Relaxed structures from a DFT study of a C dangling bond (backed by three Si) near the interface of SiO2 on the polar faces of 4H-SiC

They can include metastable forms and reference structures, such as a clean host or a free molecule. Learned potentials proposed many of the starting structures, and made any amorphous part.

A reaction's end (C91H8O63Si120, charge +1, net moment 1 μB), relaxed in r2SCAN:
282
Lattice="11.0972 0 0 -0.4268 11.089 0 -0.8096 0.6209 25.9901" pbc="T T T"
C 4.058 4.633 0.494
C 4.933 1.624 0.636
C 3.17 7.622 0.616
C 7.959 1.039 0.726
C 0.968 5.301 0.716
C 6.156 6.857 0.689
C 8.272 9.022 0.692
C 10.845 0.105 0.754
C 10.006 3.049 0.773
C 7.028 3.886 0.771
C 9.179 6.065 0.808
C 0.18 8.284 0.795
C 5.304 9.809 0.773
C 2.311 10.553 0.763
C 1.896 2.369 0.898
Si 3.63 2.908 1.231
Si 2.747 5.85 1.171
Si 5.738 5.129 1.295
Si 4.879 8.077 1.332
Si 7.034 10.315 1.271
Si 1.441 0.646 1.392
Si 6.612 2.175 1.36
Si 0.593 3.585 1.371
Si 8.735 4.318 1.39
Si -0.231 6.58 1.435
Si 7.851 7.317 1.351
Si 1.889 8.794 1.352
Si 9.977 9.49 1.377
Si 4.04 11.025 1.366
Si 9.63 1.365 1.491
C 2.748 5.839 3.118
C 6.591 2.147 3.232
C 3.622 2.894 3.161
C 5.726 5.109 3.189
C 7.872 7.316 3.229
C 4.876 8.067 3.21
C 1.903 8.799 3.228
C 7.032 10.308 3.185
C 4.032 11.033 3.232
C 1.463 0.656 3.267
C 9.599 1.384 3.321
C 0.613 3.607 3.258
C 8.732 4.353 3.257
C -0.225 6.568 3.284
C 9.996 9.516 3.253
Si 5.312 3.387 3.848
Si 2.336 4.123 3.821
Si 4.446 6.337 3.826
Si 6.59 8.567 3.839
Si 6.171 0.424 3.864
Si 3.181 1.174 3.859
Si 0.205 1.893 3.922
Si 8.299 2.63 3.893
Si 10.439 4.843 3.895
Si 7.436 5.592 3.857
Si 1.493 7.064 3.855
Si 9.577 7.799 3.891
Si 3.605 9.3 3.867
Si 0.612 10.014 3.888
Si 8.724 10.747 3.9
C 5.312 3.378 5.742
C 2.341 4.122 5.729
C 7.44 5.593 5.744
C 4.452 6.34 5.725
C 1.492 7.069 5.745
C 6.588 8.563 5.733
C 6.167 0.414 5.75
C 3.183 1.169 5.756
C 0.198 1.894 5.792
C 8.295 2.628 5.768
C 10.44 4.847 5.769
C 9.582 7.804 5.768
C 3.606 9.301 5.756
C 0.619 10.024 5.775
C 8.723 10.752 5.776
Si 1.479 0.665 6.408
Si 9.577 1.392 6.392
Si 6.584 2.135 6.383
Si 3.611 2.89 6.39
Si 0.638 3.626 6.386
Si 8.725 4.359 6.379
Si 5.728 5.11 6.367
Si 2.761 5.841 6.387
Si -0.218 6.576 6.378
Si 7.863 7.325 6.369
Si 4.883 8.064 6.376
Si 1.906 8.794 6.396
Si 10.007 9.528 6.406
Si 7.014 10.275 6.4
Si 4.035 11.023 6.395
C 5.726 5.111 8.246
C -0.214 6.581 8.25
C 7.861 7.332 8.241
C 1.478 0.67 8.293
C 9.576 1.391 8.26
C 6.581 2.127 8.262
C 3.612 2.885 8.286
C 0.643 3.628 8.26
C 8.73 4.357 8.251
C 2.758 5.841 8.281
C 4.886 8.063 8.267
C 1.906 8.796 8.281
C 10.01 9.535 8.285
C 7.013 10.279 8.288
C 4.034 11.02 8.287
Si 6.992 3.858 8.846
Si 9.161 6.114 8.836
Si 7.873 0.918 8.924
Si 4.882 1.652 8.946
Si 1.909 2.401 8.932
Si 10.038 3.107 8.859
Si 4.033 4.608 8.925
Si 1.052 5.346 8.919
Si 6.163 6.831 8.897
Si 3.188 7.565 8.924
Si 0.197 8.301 8.91
Si 8.295 9.046 8.912
Si 5.308 9.784 8.929
Si 2.33 10.523 8.923
Si -0.665 11.266 8.917
C 10.05 3.096 10.718
C 6.984 3.849 10.695
C 9.161 6.12 10.683
C 7.878 0.923 10.832
C 1.907 2.41 10.836
C 4.037 4.61 10.83
C 1.051 5.344 10.827
C 6.166 6.831 10.793
C 3.192 7.568 10.828
C 0.193 8.296 10.798
C 8.295 9.046 10.805
C 5.309 9.784 10.831
C 2.326 10.525 10.809
C -0.668 11.275 10.806
C 4.88 1.651 10.872
Si 8.732 4.356 11.117
Si 1.472 0.676 11.421
Si 5.771 5.093 11.403
Si -0.258 6.562 11.411
Si 7.881 7.3 11.403
Si 1.896 8.8 11.431
Si 10.013 9.544 11.41
Si 9.586 1.427 11.464
Si 6.605 2.165 11.462
Si 3.601 2.902 11.509
Si 0.603 3.623 11.468
Si 2.764 5.845 11.466
Si 4.901 8.061 11.476
Si 7.02 10.28 11.452
Si 4.021 10.999 11.488
C 8.738 4.34 12.84
C 1.477 0.679 13.278
C 5.815 5.081 13.284
C -0.286 6.535 13.312
C 7.9 7.273 13.3
C 1.878 8.798 13.305
C 10.016 9.56 13.279
C 7.021 10.281 13.341
C 9.584 1.455 13.442
C 6.619 2.177 13.394
C 0.565 3.628 13.422
C 2.783 5.86 13.372
C 4.919 8.056 13.419
C 4.019 10.982 13.409
C 3.583 2.922 13.47
Si 7.636 5.44 13.816
Si 8.355 2.881 13.897
Si 10.195 4.795 13.868
Si 4.554 6.3 13.938
Si 1.42 7.074 13.911
Si 9.596 7.817 13.865
Si 0.618 10.047 13.901
Si 8.729 10.781 13.944
Si 6.168 0.429 13.975
Si 3.164 1.149 13.973
Si 0.225 1.876 14.007
Si 5.347 3.413 13.976
Si 6.662 8.529 13.98
Si 3.556 9.218 14.043
Si 2.248 4.196 14.054
C 8.719 4.408 15.165
H 1.26 7.148 15.359
O 9.539 7.953 15.497
O 0.674 10.216 15.549
O 6.052 0.436 15.592
O 2.962 1.033 15.606
O 5.507 3.621 15.611
O 4.79 6.163 15.571
O 6.989 8.571 15.615
O 8.735 10.529 15.578
O 0.43 1.663 15.67
O 2.002 4.477 15.674
O 3.327 8.947 15.663
Si 8.489 9.017 16.145
Si 1.536 0.551 16.232
H 8.699 4.45 16.251
Si 5.188 4.912 16.536
H 10.402 1.732 17.105
Si 2.404 5.134 17.107
O 2.443 6.75 17.111
Si 3.081 8.246 17.119
Si 6.225 0.75 17.151
O 7.447 1.795 17.315
O 3.884 4.571 17.433
O 6.284 5.277 17.664
O 8.761 8.973 17.715
O 4.89 1.451 17.767
O 4.545 8.179 17.79
O 1.232 11.514 17.836
O 6.092 10.41 17.873
O 10.013 1.522 17.967
O 2.096 9.106 18.079
O 1.5 4.581 18.335
Si 8.606 2.161 18.38
O 8.743 3.78 18.522
Si 5.587 9.065 18.631
O 8.967 6.49 18.704
Si 8.396 7.992 18.94
Si 1.481 10.33 18.94
O 6.784 8.062 19.048
Si 4.569 2.22 19.16
O 3.005 2.605 19.305
Si 5.897 5.042 19.26
O 5.502 3.486 19.435
Si 8.716 5.085 19.483
Si 1.891 3.708 19.651
H 4.848 5.937 19.74
O 0.064 10.029 19.651
O 8.145 1.472 19.777
O 4.861 9.554 19.98
O 7.245 5.234 20.142
O 0.544 2.991 20.209
O 2.503 10.671 20.179
O 4.969 1.168 20.318
O 9.046 8.592 20.283
O 9.819 4.879 20.649
Si 4.061 10.76 20.661
Si 10.084 9.707 20.806
O 2.434 4.667 20.881
Si 8.665 1.18 21.267
Si -0.512 3.605 21.287
O 9.245 10.999 21.309
O 9.528 2.481 21.733
O 1.03 6.717 21.745
O -0.238 9.059 22.08
O 7.348 0.947 22.215
Si 1.642 5.276 22.16
O 4.516 10.654 22.224
O 0.433 4.203 22.503
Si 0.181 7.664 22.747
Si 5.629 11.504 23.046
O 9.959 6.818 23.202
O 2.512 5.55 23.505
O 5.182 1.547 23.812
H 2.007 2.186 23.809
O 1.141 7.961 24.031
O 8.828 4.472 24.091
O 4 3.693 24.179
O 2.574 1.603 24.341
O 9.752 2.041 24.315
O 5.07 5.975 24.306
O 3.939 8.181 24.257
O 6.67 8.247 24.265
O 2.41 10.144 24.34
O 8.707 10.375 24.327
O 6.161 10.662 24.306
O -0.013 11.284 24.301
Si 9.584 5.891 24.464
Si 3.651 5.201 24.602
Si 4.168 2.25 24.788
Si 5.324 7.505 24.813
Si 2.45 8.559 24.76
Si 7.311 9.666 24.832
Si 9.601 11.636 24.886
Si 8.785 3.137 25.038
Si 1.436 11.236 24.952
O 7.423 2.156 25.313
O -0.095 5.68 25.274
O 8.539 6.77 25.35
H 6.258 4.501 25.667
H -0.653 8.848 25.69
H 4.47 10.438 25.671

A reaction's end (C91H8O63Si120, charge +1, net moment 1 μB), relaxed in r2SCAN:
282
Lattice="11.0972 0 0 -0.4268 11.089 0 -0.8096 0.6209 25.9901" pbc="T T T"
C 4.06 4.627 0.517
C 4.935 1.632 0.636
C 3.17 7.622 0.623
C 10.848 0.106 0.749
C 7.96 1.037 0.729
C 6.153 6.855 0.688
C 8.273 9.023 0.69
C 2.317 10.551 0.749
C 10.014 3.051 0.757
C 7.032 3.886 0.764
C 1.001 5.293 0.761
C 9.19 6.059 0.806
C 0.185 8.286 0.791
C 5.302 9.813 0.773
C 1.903 2.366 0.906
Si 3.644 2.886 1.24
Si 2.79 5.863 1.201
Si 6.597 2.169 1.345
Si 5.746 5.126 1.301
Si 7.849 7.321 1.339
Si 4.881 8.086 1.333
Si 1.896 8.816 1.345
Si 7.031 10.316 1.268
Si 1.456 0.633 1.381
Si 0.596 3.555 1.387
Si 8.734 4.31 1.383
Si -0.231 6.596 1.431
Si 9.979 9.496 1.372
Si 4.033 11.039 1.358
Si 9.633 1.356 1.488
C 2.754 5.839 3.128
C 6.596 2.147 3.228
C 3.625 2.893 3.171
C 8.736 4.352 3.25
C 5.731 5.107 3.192
C 7.878 7.312 3.219
C 4.88 8.068 3.211
C 1.906 8.8 3.227
C 10 9.516 3.25
C 7.035 10.308 3.184
C 4.035 11.032 3.234
C 1.467 0.656 3.265
C 9.604 1.386 3.318
C 0.616 3.61 3.26
C -0.215 6.565 3.275
Si 5.317 3.382 3.849
Si 2.344 4.118 3.827
Si 4.457 6.339 3.831
Si 6.595 8.568 3.835
Si 6.172 0.424 3.861
Si 3.186 1.17 3.862
Si 0.21 1.887 3.922
Si 8.299 2.627 3.889
Si 10.44 4.843 3.894
Si 7.44 5.591 3.855
Si 1.499 7.071 3.857
Si 9.581 7.801 3.885
Si 3.609 9.304 3.867
Si 0.617 10.016 3.886
Si 8.727 10.747 3.896
C 6.171 0.414 5.75
C 5.316 3.377 5.744
C 2.344 4.122 5.732
C 7.444 5.592 5.741
C 4.455 6.339 5.727
C 1.494 7.069 5.745
C 6.593 8.561 5.731
C 3.185 1.168 5.759
C 0.202 1.895 5.791
C 8.299 2.629 5.765
C 10.443 4.847 5.766
C 9.586 7.803 5.763
C 3.609 9.3 5.757
C 0.622 10.024 5.775
C 8.726 10.752 5.774
Si 1.483 0.665 6.409
Si 9.58 1.393 6.391
Si 6.588 2.133 6.383
Si 3.615 2.888 6.392
Si 0.64 3.626 6.387
Si 8.728 4.358 6.378
Si 5.732 5.108 6.367
Si 2.764 5.841 6.388
Si -0.215 6.576 6.377
Si 7.866 7.324 6.367
Si 4.887 8.064 6.376
Si 1.91 8.795 6.396
Si 10.011 9.528 6.403
Si 7.017 10.275 6.398
Si 4.039 11.023 6.396
C 5.728 5.111 8.246
C -0.211 6.581 8.249
C 7.864 7.331 8.239
C 1.48 0.669 8.294
C 9.578 1.391 8.259
C 6.583 2.126 8.262
C 3.615 2.885 8.287
C 0.645 3.628 8.261
C 8.732 4.357 8.25
C 2.76 5.841 8.282
C 4.888 8.063 8.267
C 1.909 8.795 8.282
C 10.012 9.534 8.283
C 7.016 10.279 8.287
C 4.036 11.02 8.288
Si 6.994 3.857 8.846
Si 9.163 6.114 8.836
Si 7.875 0.917 8.923
Si 4.884 1.651 8.947
Si 1.911 2.401 8.932
Si 10.04 3.106 8.859
Si 4.035 4.608 8.926
Si 1.054 5.346 8.92
Si 6.166 6.831 8.897
Si 3.19 7.565 8.925
Si 0.199 8.3 8.91
Si 8.298 9.045 8.911
Si 5.31 9.783 8.929
Si 2.333 10.522 8.923
Si -0.663 11.265 8.916
C 10.052 3.096 10.719
C 6.985 3.849 10.696
C 9.162 6.12 10.683
C 7.879 0.923 10.831
C 1.908 2.41 10.837
C 4.038 4.61 10.831
C 1.052 5.344 10.828
C 6.167 6.83 10.793
C 3.193 7.567 10.83
C 0.194 8.296 10.799
C 8.296 9.045 10.804
C 5.31 9.784 10.831
C 2.327 10.524 10.809
C -0.668 11.274 10.806
C 4.88 1.651 10.873
Si 8.733 4.355 11.117
Si 1.472 0.676 11.421
Si 5.772 5.093 11.403
Si -0.257 6.562 11.412
Si 7.882 7.3 11.403
Si 1.897 8.8 11.431
Si 10.014 9.543 11.41
Si 9.587 1.427 11.464
Si 6.606 2.164 11.462
Si 3.601 2.902 11.511
Si 0.604 3.623 11.47
Si 2.764 5.844 11.469
Si 4.902 8.06 11.476
Si 7.021 10.28 11.452
Si 4.022 10.998 11.488
C 8.738 4.34 12.841
C 1.476 0.679 13.278
C 5.815 5.081 13.284
C -0.286 6.536 13.314
C 7.9 7.273 13.3
C 1.877 8.797 13.306
C 10.016 9.56 13.279
C 7.021 10.28 13.34
C 9.584 1.454 13.441
C 6.619 2.176 13.395
C 0.565 3.628 13.424
C 2.782 5.859 13.377
C 4.919 8.055 13.419
C 4.019 10.98 13.408
C 3.583 2.922 13.473
Si 7.636 5.439 13.816
Si 8.355 2.88 13.898
Si 10.194 4.795 13.87
Si 4.553 6.299 13.939
Si 1.42 7.074 13.914
Si 9.596 7.817 13.867
Si 0.618 10.046 13.901
Si 8.729 10.781 13.943
Si 6.167 0.427 13.974
Si 3.164 1.148 13.972
Si 0.225 1.876 14.006
Si 5.348 3.412 13.976
Si 6.661 8.529 13.98
Si 3.556 9.217 14.044
Si 2.246 4.196 14.063
C 8.718 4.408 15.166
H 1.259 7.149 15.361
O 9.537 7.954 15.499
O 0.674 10.216 15.549
O 6.047 0.428 15.591
O 2.962 1.032 15.605
O 5.511 3.621 15.61
O 4.788 6.162 15.571
O 6.987 8.572 15.615
O 8.734 10.53 15.578
O 0.428 1.663 15.669
O 1.992 4.477 15.686
O 3.327 8.943 15.663
Si 8.486 9.019 16.146
Si 1.535 0.552 16.23
H 8.698 4.449 16.251
Si 5.186 4.91 16.535
Si 6.215 0.748 17.149
H 10.399 1.738 17.109
Si 2.404 5.132 17.12
O 2.442 6.748 17.116
Si 3.08 8.244 17.12
O 7.444 1.786 17.308
O 3.884 4.563 17.431
O 6.276 5.28 17.667
O 8.753 8.978 17.716
O 1.658 0.431 17.833
O 4.883 1.462 17.757
O 4.542 8.175 17.795
O 6.073 10.412 17.882
O 10.012 1.533 17.973
O 2.092 9.109 18.073
Si 8.595 2.155 18.379
O 1.52 4.595 18.374
O 8.716 3.777 18.52
Si 5.575 9.067 18.643
O 8.948 6.491 18.692
Si 8.388 7.996 18.941
Si 1.48 10.335 18.935
O 6.779 8.072 19.06
Si 4.566 2.214 19.159
O 3.001 2.595 19.314
Si 5.878 5.043 19.26
O 5.492 3.486 19.438
Si 8.691 5.088 19.471
O 0.057 10.034 19.636
Si 1.896 3.696 19.68
H 4.825 5.936 19.735
O 8.135 1.457 19.772
O 4.844 9.544 19.992
O 7.225 5.244 20.142
O 0.534 3.005 20.229
O 2.497 10.673 20.175
O 4.978 1.156 20.302
O 9.054 8.586 20.283
O 9.793 4.885 20.636
Si 4.051 10.76 20.67
Si 10.084 9.716 20.794
O 2.45 4.622 20.942
Si 8.645 1.171 21.268
Si -0.546 3.61 21.283
O 9.241 10.998 21.306
O 9.493 2.488 21.723
O 1.1 6.715 21.763
O -0.215 9.059 22.059
O 7.337 0.932 22.216
Si 1.627 5.236 22.186
O 4.498 10.662 22.23
O 0.35 4.256 22.51
Si 0.222 7.68 22.721
Si 5.605 11.517 23.06
O 9.992 6.801 23.155
O 2.355 5.458 23.656
O 5.209 1.565 23.838
O 8.824 4.446 24.067
O 1.128 7.909 24.057
O 4.089 3.705 24.201
O 9.761 2.027 24.3
O 5.021 6 24.282
O 3.927 8.201 24.258
O 6.683 8.221 24.285
O 2.368 10.123 24.322
O 8.7 10.37 24.322
O 6.144 10.633 24.294
O -0.009 11.226 24.321
O 2.599 1.6 24.373
Si 9.514 5.88 24.36
Si 3.655 5.162 24.637
Si 4.062 2.207 24.742
H 0.782 5.563 24.715
Si 5.303 7.516 24.811
Si 2.438 8.578 24.767
Si 7.307 9.667 24.827
Si 1.485 11.329 24.899
Si 9.627 11.619 24.873
Si 8.789 3.098 25.033
O -0.057 5.663 25.227
O 7.437 2.134 25.314
O 8.619 6.762 25.347
H 6.246 4.492 25.659
H -0.644 8.872 25.686
H 4.463 10.446 25.671

A reaction's end (C91H8O63Si120, charge +1, net moment 1 μB), relaxed in r2SCAN:
282
Lattice="11.0972 0 0 -0.4268 11.089 0 -0.8096 0.6209 25.9901" pbc="T T T"
C 4.062 4.639 0.496
C 4.934 1.635 0.639
C 3.167 7.627 0.619
C 10.841 0.126 0.747
C 7.956 1.037 0.746
C 0.97 5.308 0.72
C 6.156 6.866 0.693
C 8.273 9.031 0.694
C 2.312 10.559 0.745
C 10.011 3.058 0.796
C 7.034 3.891 0.771
C 9.18 6.069 0.809
C 0.179 8.295 0.792
C 5.299 9.817 0.774
C 1.898 2.381 0.905
Si 3.641 2.905 1.225
Si 2.754 5.855 1.168
Si 6.591 2.178 1.35
Si 5.736 5.134 1.294
Si 4.873 8.086 1.331
Si 1.894 8.816 1.34
Si 7.025 10.317 1.276
Si 1.463 0.652 1.384
Si 0.606 3.595 1.385
Si 8.726 4.332 1.405
Si -0.228 6.589 1.432
Si 7.848 7.322 1.351
Si 9.976 9.496 1.379
Si 4.031 11.045 1.359
Si 9.623 1.367 1.509
C 2.748 5.843 3.119
C 6.594 2.151 3.231
C 3.622 2.9 3.165
C 5.727 5.113 3.19
C 7.873 7.32 3.229
C 4.875 8.072 3.212
C 1.902 8.805 3.225
C 7.031 10.311 3.189
C 4.031 11.036 3.234
C 1.463 0.661 3.264
C 9.601 1.388 3.331
C 0.613 3.614 3.265
C 8.732 4.357 3.266
C -0.226 6.574 3.281
C 9.997 9.524 3.252
Si 5.312 3.389 3.846
Si 2.34 4.127 3.823
Si 4.445 6.342 3.824
Si 6.587 8.57 3.839
Si 6.167 0.429 3.862
Si 3.184 1.178 3.858
Si 0.21 1.896 3.925
Si 8.294 2.633 3.896
Si 10.44 4.849 3.898
Si 7.433 5.597 3.859
Si 1.495 7.072 3.851
Si 9.578 7.805 3.889
Si 3.604 9.306 3.865
Si 0.617 10.02 3.886
Si 8.722 10.75 3.903
C 5.312 3.381 5.743
C 2.341 4.125 5.732
C 7.439 5.597 5.746
C 4.451 6.343 5.726
C 1.491 7.073 5.744
C 6.588 8.565 5.735
C 6.167 0.417 5.751
C 3.182 1.172 5.757
C 0.199 1.897 5.794
C 8.295 2.631 5.771
C 10.44 4.851 5.771
C 9.582 7.808 5.767
C 3.605 9.304 5.757
C 0.619 10.027 5.775
C 8.722 10.755 5.778
Si 1.48 0.668 6.408
Si 9.577 1.395 6.393
Si 6.584 2.137 6.383
Si 3.611 2.893 6.39
Si 0.638 3.629 6.386
Si 8.725 4.362 6.379
Si 5.727 5.112 6.366
Si 2.76 5.844 6.385
Si -0.218 6.58 6.377
Si 7.862 7.328 6.368
Si 4.882 8.067 6.375
Si 1.906 8.797 6.394
Si 10.008 9.531 6.405
Si 7.012 10.277 6.4
Si 4.035 11.025 6.394
C 5.725 5.113 8.246
C -0.214 6.584 8.25
C 7.861 7.334 8.241
C 1.478 0.671 8.294
C 9.576 1.392 8.261
C 6.58 2.128 8.263
C 3.612 2.886 8.287
C 0.643 3.629 8.261
C 8.729 4.359 8.252
C 2.757 5.843 8.281
C 4.885 8.065 8.268
C 1.906 8.798 8.282
C 10.009 9.536 8.286
C 7.013 10.281 8.289
C 4.033 11.021 8.288
Si 6.99 3.859 8.845
Si 9.161 6.116 8.835
Si 7.873 0.918 8.923
Si 4.881 1.653 8.945
Si 1.908 2.402 8.931
Si 10.038 3.108 8.858
Si 4.032 4.61 8.923
Si 1.051 5.348 8.917
Si 6.162 6.832 8.896
Si 3.187 7.567 8.923
Si 0.196 8.302 8.909
Si 8.295 9.047 8.911
Si 5.307 9.785 8.928
Si 2.33 10.524 8.922
Si -0.665 11.267 8.916
C 10.049 3.096 10.718
C 6.983 3.849 10.695
C 9.16 6.12 10.683
C 7.876 0.923 10.832
C 1.906 2.41 10.836
C 4.036 4.61 10.83
C 1.049 5.344 10.826
C 6.165 6.83 10.792
C 3.191 7.568 10.828
C 0.192 8.296 10.799
C 8.295 9.046 10.805
C 5.308 9.784 10.832
C 2.326 10.525 10.811
C -0.669 11.275 10.807
C 4.878 1.651 10.873
Si 8.73 4.355 11.114
Si 1.471 0.675 11.42
Si 5.769 5.093 11.4
Si -0.259 6.562 11.409
Si 7.88 7.3 11.401
Si 1.895 8.8 11.43
Si 10.012 9.543 11.409
Si 9.585 1.426 11.462
Si 6.604 2.164 11.46
Si 3.599 2.902 11.507
Si 0.602 3.622 11.465
Si 2.762 5.844 11.463
Si 4.9 8.06 11.473
Si 7.019 10.279 11.451
Si 4.021 10.998 11.489
C 8.736 4.339 12.838
C 1.476 0.676 13.278
C 5.812 5.08 13.283
C -0.287 6.534 13.312
C 7.899 7.271 13.299
C 1.877 8.795 13.305
C 10.015 9.558 13.28
C 7.02 10.278 13.34
C 9.582 1.452 13.442
C 6.618 2.175 13.395
C 0.562 3.625 13.42
C 2.779 5.858 13.369
C 4.917 8.053 13.418
C 4.02 10.98 13.414
C 3.581 2.92 13.47
Si 7.634 5.438 13.813
Si 8.354 2.879 13.894
Si 10.193 4.793 13.865
Si 4.548 6.297 13.933
Si 1.419 7.072 13.909
Si 9.594 7.814 13.864
Si 0.617 10.043 13.899
Si 8.728 10.778 13.944
Si 6.17 0.426 13.975
Si 3.163 1.147 13.972
Si 0.224 1.873 14.003
Si 5.345 3.41 13.972
Si 2.244 4.193 14.049
Si 6.66 8.526 13.978
Si 3.555 9.214 14.043
C 8.717 4.41 15.162
H 1.26 7.145 15.357
O 9.536 7.948 15.498
O 0.675 10.209 15.549
O 6.075 0.426 15.596
O 2.961 1.031 15.607
O 5.506 3.617 15.609
O 4.771 6.158 15.567
O 6.985 8.567 15.615
O 8.733 10.525 15.581
O 0.426 1.655 15.669
O 1.99 4.474 15.67
O 3.328 8.935 15.665
Si 8.485 9.012 16.144
Si 1.536 0.544 16.23
H 8.698 4.456 16.246
Si 5.173 4.908 16.527
H 10.402 1.712 17.064
Si 2.392 5.123 17.105
O 2.431 6.739 17.12
Si 3.079 8.232 17.118
Si 6.213 0.731 17.157
O 7.435 1.768 17.367
O 3.872 4.558 17.427
O 4.87 1.44 17.743
O 6.262 5.284 17.659
O 8.752 8.963 17.717
O 4.541 8.157 17.795
O 1.227 11.505 17.835
O 10.024 1.549 17.944
O 6.073 10.397 17.895
O 2.1 9.1 18.078
O 1.492 4.558 18.333
Si 8.627 2.199 18.356
O 8.73 3.821 18.439
Si 5.572 9.045 18.646
O 8.973 6.486 18.73
Si 8.389 7.987 18.945
Si 1.489 10.325 18.938
Si 4.558 2.198 19.143
O 6.779 8.05 19.059
Si 5.857 5.034 19.247
O 2.991 2.571 19.3
O 5.478 3.474 19.413
Si 8.675 5.072 19.461
Si 1.888 3.681 19.646
O 0.072 10.014 19.65
H 4.808 5.924 19.734
O 8.251 1.627 19.835
O 4.847 9.525 19.998
O 7.209 5.219 20.123
O 0.522 2.97 20.196
O 2.508 10.674 20.175
O 4.999 1.143 20.282
O 9.046 8.582 20.286
O 9.719 4.769 20.665
Si 4.064 10.753 20.668
Si -0.993 9.673 20.806
O 2.423 4.633 20.877
Si 8.676 1.139 21.284
Si -0.482 3.599 21.292
O 9.249 10.971 21.295
O 1.042 6.692 21.742
O 9.645 2.39 21.911
O -0.227 9.031 22.081
O 7.37 0.951 22.225
Si 1.665 5.254 22.171
O 4.53 10.672 22.224
O 0.413 4.221 22.5
Si 0.197 7.636 22.753
Si 5.617 11.53 23.069
H 9.801 2.222 23.197
O 9.961 6.795 23.191
O 2.537 5.52 23.502
O 5.229 1.583 23.833
O 1.142 7.908 24.043
O 8.847 4.445 24.082
O 4.117 3.71 24.216
O 9.741 2.041 24.278
O 5.081 5.998 24.304
O 3.934 8.195 24.264
O 6.673 8.252 24.271
O 2.363 10.118 24.317
O 8.708 10.374 24.319
O 6.173 10.669 24.303
O -0.004 11.288 24.304
O 2.622 1.597 24.36
Si 9.59 5.888 24.466
Si 3.682 5.183 24.604
Si 4.076 2.217 24.748
Si 5.315 7.519 24.817
Si 2.437 8.565 24.762
Si 7.306 9.667 24.838
Si 1.503 11.335 24.898
Si 9.641 11.573 24.915
Si 8.749 3.176 25.1
O 7.473 2.12 25.326
O -0.101 5.668 25.279
O 8.522 6.738 25.344
H 6.25 4.512 25.666
H -0.647 8.858 25.687
H 4.459 10.448 25.672
